r2SCAN meta-GGA predicts that a (21̄1̄1)-oriented surface of dichromium triselenide (Cr₂Se₃) (P3̄1c) has a surface energy per unit area of 0.75 J m⁻².
r2SCAN meta-GGA predicts that NbOsO₄ (P2₁/c) has a V/N of 11.2 Å³/atom.
r2SCAN meta-GGA gives BeOsSi (Pnma) a volumetric mass density of 11.08 g/cc, a decomposition energy (negative if stable) of 49 meV atom⁻¹ and an atomization energy per atom of 5.97 eV/atom.
r2SCAN meta-GGA gives ReTaB₄ (P6̄m2) a shear modulus G of 223.7 GPa and a Young's modulus (Y) of 539 GPa.